When cubic TlBa₂NbO₆ in No. 225 is calculated with HSE, the computed lowest direct bandgap is 4.09 eV, the density ρ is 7.49 g cm⁻³ and the energy relative to the most stable decomposition products is -23 meV per atom.
When orthorhombic Li₃BaCuSe₃ in No. 25 is calculated with HSE, the computed lowest direct bandgap is 2.00 eV.
When hexagonal AlPO₄ in No. 173 is calculated with r²SCAN, the computed lowest direct bandgap is 6.19 eV.
When trigonal K₂Li₃InTe₄ in No. 164 is calculated with HSEsol, the computed lowest direct bandgap is 1.84 eV, the computed SOC-corrected band gap is 1.56 eV, the density ρ is 3.94 g cm⁻³ and the energy relative to the most stable decomposition products is -10 meV per atom.